Mg2SnS4 in I-42m, tetragonal by DFT (r2SCAN) -> E_form -1.1 eV per atom
Fe2NBr in Pna21 by r2SCAN+rVV10 -> E_form -0.2 eV per atom
SrCo2BeSi in P4/nmm, tetragonal by DFT (r2SCAN) -> E_form 0.0 eV per atom
ZrH in P-43n, no spin by DFT (r2SCAN) -> E_form -0.4 eV per atom